Calculated properties

reduced-density amorphous InGaZnO4 (ρ = 5.24 g cm⁻³), Zn atom (bonded to 4 O at 1.86 to 2.05 Å), undefected host, quenched structure no. 4
functional: LAK on r²SCAN geometries
remark: such values missed their lab check; a learned potential made the glass
quadrupole coupling C_Q of ⁶⁷Zn: -25.5 MHz